Crystal  System  Functional  Remark  Harmonic wavenumber (intensity-weighted mean) [cm-1]  Anharmonic wavenumber (Morse estimate) [cm-1]  Harmonic wavenumber with D in place of H [cm-1]
α-cristobalite SiO$_{2}$(101) with a single-silanol density of 4.9 nm⁻²  band of the symmetric C-H stretch of CH3 bonded to Si (2 modes per cell) at the reacting site after the step O-H* + SiMe3(OEt) → O-SiMe2(OEt)* + CH4, simulation cell of 1.6 nm²  r2SCAN+rVV10  such values missed their lab check in r2SCAN+rVV10; the product may have lower forms  3016  2889  2167